First-principles data

## tetragonal Pd8Au (100) surface (I4/mmm, #139), 16.5 Å thick film
GGA-PBEsol results
DOS near EF (about ±0.2 eV): 2.030 states/eV per atom

## monoclinic NpSe3 (P21/m, #11)
PBEsol+D4 results
DOS near EF (about ±0.2 eV): 1.617 states/eV per atom
spin polarisation near the Fermi level: 100 %
largest local spin magnetic moment μ_spin: 3.183 μ_B

## PdPtGe (I-4m2), (100) surface, 4.0 Å film
r²SCAN results
remark: doubtful
DOS near EF (about ±0.2 eV): 0.458 states/eV per atom

## tetragonal ScTi2Ga4 (101) surface (I4/mmm, #139), 4.2 Å thick film
DFT-LDA results
DOS near EF (about ±0.2 eV): 1.698 states/eV per atom

## Fe2Co3, (0001)-oriented film, roughly 8 Å in thickness, corresponding to a {111} face of the cubic parent
DFT-LDA results
DOS near EF (about ±0.2 eV): 0.997 states/eV per atom
spin polarisation near the Fermi level: -70.89 %
largest local spin magnetic moment μ_spin: 2.592 μ_B

## cubic VMo (110) surface (Pm-3m, #221), 8.6 Å thick film
HSE results
DOS near EF (about ±0.2 eV): 0.645 states/eV per atom

## monoclinic Ru2Si (100) surface (C2/m, #12), 9.7 Å thick film
HSE results
DOS near EF (about ±0.2 eV): 0.541 states/eV per atom

## Nb4Rh (R-3m)
DFT-LDA results
DOS near EF (about ±0.2 eV): 0.887 states/eV per atom

## VRh, (001) film, about 13 Å thick (on the ordered crystal's own axes), with Ir for the outermost Rh
r²SCAN results
DOS near EF (about ±0.2 eV): 0.942 states/eV per atom

## Ta4Ru5Zn (P4/mmm), (110) surface, 4.5 Å film
r2SCAN+SOC results
remark: doubtful
DOS near EF (about ±0.2 eV): 0.727 states/eV per atom

## tetragonal CaMnRhP2 (I-4m2, #119)
DFT-LDA results
DOS near EF (about ±0.2 eV): 0.430 states/eV per atom

## Ca5Zn4Ga (P4/mmm), (101) surface, 7.1 Å film
r2SCAN+SOC results
DOS near EF (about ±0.2 eV): 0.733 states/eV per atom

## tetragonal MgTiAu4 (110) surface (P4/mmm, #123), 9.6 Å thick film
HSE12s results
DOS near EF (about ±0.2 eV): 0.453 states/eV per atom

## tetragonal CaNiAgGe (100) surface (P4/nmm, #129), 9.8 Å thick film
HSE results
DOS near EF (about ±0.2 eV): 0.450 states/eV per atom

## TaCu (P4/nmm), (101) surface, 10.4 Å film
WC results
DOS near EF (about ±0.2 eV): 0.801 states/eV per atom

## hexagonal Mn3Sn (0001) surface (P63/mmc, #194), 6.4 Å thick film
GGA-PBEsol results
DOS near EF (about ±0.2 eV): 1.377 states/eV per atom
spin polarisation near the Fermi level: 1.91 %
largest local spin magnetic moment μ_spin: 2.244 μ_B

## VMoNbS6 (Cm), sheet, 2 layers
r²SCAN results
DOS near EF (about ±0.2 eV): 0.356 states/eV per atom

## Cr4AlGeC2 (P-6m2), (11-20) surface, 7.1 Å film
r²SCAN results
remark: doubtful
DOS near EF (about ±0.2 eV): 0.449 states/eV per atom
spin polarisation near the Fermi level: 45.12 %
largest local spin magnetic moment μ_spin: 2.575 μ_B

## rhombohedral MgVN2 (R-3m, #166)
r2SCAN+SOC results
DOS near EF (about ±0.2 eV): 0.222 states/eV per atom
largest local spin magnetic moment μ_spin: 0.994 μ_B
largest orbital moment magnitude on any atom: 0.009 μ_B

## tetragonal MgNi2Al (110) surface (P4/mmm, #123), 8.1 Å thick film
r²SCAN results
DOS near EF (about ±0.2 eV): 0.571 states/eV per atom

## C40 TaSi2 (11-20) surface (P6422, #181), 3.2 Å thick film
DFT-LDA results
remark: doubtful
DOS near EF (about ±0.2 eV): 0.601 states/eV per atom

## orthorhombic TaNi5 (Cmmm, #65)
vdW-DF3-opt1 results
DOS near EF (about ±0.2 eV): 0.771 states/eV per atom

## tetragonal FePt5 (101) surface (P4/mmm, #123), 8.0 Å thick film
DFT-LDA results
DOS near EF (about ±0.2 eV): 1.334 states/eV per atom
spin polarisation near the Fermi level: 2.65 %
largest local spin magnetic moment μ_spin: 3.037 μ_B

## monoclinic Ca4PtAu (001) surface (C2/c, #15), 5.5 Å thick film
HSE results
DOS near EF (about ±0.2 eV): 0.542 states/eV per atom